Simulation summary

Within harmonic transition-state theory on r2SCAN+rVV10//rev-vdW-DF2, the decomposition of the SiO adsorbate to O and Si adatoms on aluminum-terminated theta-CuAl2(001) (remark: the same calculation in rev-vdW-DF2 missed its lab check on barriers) is found to have a log10 of the forward rate constant in s⁻¹ (200 °C) of 7.4, a log10 of the forward rate constant in s⁻¹ (300 °C) of 8.4, a log10 of the forward rate constant in s⁻¹ (400 °C) of 9.1, a log10 of the backward rate constant in s⁻¹ (300 °C, per site at unit coverages) of -3.8 and a log10 of the reaction probability per collision from the gas (300 °C) of 0.0.

One N2 molecule in organosilicate glass (SiCOH) with two methyl groups to three Si (modelled as Si27C18O45H54) was studied in transition-state theory on rev-vdW-DF2 on r2SCAN+rVV10 geometries (remark: not checked against measurements; the glass is a bond-switching model; uncertain by an order of magnitude or more; a real film may be far more permeable; in some cells the top is approximate, as no saddle converged, or the gas only turns or shifts at the saddle, or what the saddle joins is unconfirmed, or one of the path's saddles is unconfirmed, so the barrier may be too low), where its log10 of the permeability in mol/(m s Pa) (dilute gas, 25 °C, median over 5 cells) equals -19.4, its log10 of the permeability in mol/(m s Pa) (dilute gas, 200 °C, median over 5 cells) equals -17.5 and its log10 of the permeability in mol/(m s Pa) (dilute gas, 400 °C, median over 5 cells) equals -16.4.

Within B2GP-PLYP-D3(BJ)//ωB97X-D3(BJ), the gas-phase dissociative ionization e⁻ + TiCpH → TiCp⁺ + H + 2 e⁻ (remark: not checked against measurements) is found to have a thermochemical threshold energy at 0 K of 8.63 eV.

H3O⁺-assisted hydrolysis of Si(CH3)(NH2)2–NHSiH3 (a cluster mimicking SiCN) at the Si–N bond in water (1 M etchant, 3 more waters treated explicitly, associative channel, distinct from the lowest-lying path found) was studied in LC-ωPBE-D3(BJ)/SMD//B3LYP-D4 (remark: this method missed its lab check; ωB97M-V's Si-N barriers are far below those from measured etch rates), where its Gibbs energy barrier at 25 °C (largest rise from the reactants or any minimum reached first) equals 77.1 kJ/mol.